r2SCAN meta-GGA predicts that a sheet of InSe has a mean in-plane stiffness (2D Young's modulus) of 53.10 N/m.